| formula | space group | theory | resistivity of a square wire of width 8 nm at 300 K [uOhm cm] |
|---|---|---|---|
| Zr2CBi | P63/mmc | GGA-PBEsol | 21.7 |
| Sc10Tl4O3 | I4/mmm | GGA-PBEsol | 66.7 |